Computed values

- tetragonal Ca₂Ge₄Ni₃Zn (P4̄m2, #115): r2SCAN meta-GGA mean net atomic charge of Ca from Bader analysis 1.39 e, mean net atomic charge of Ni from Bader analysis -0.44 e, mean net atomic charge of Zn from Bader analysis 0.10 e, mean net atomic charge of Ge from Bader analysis -0.39 e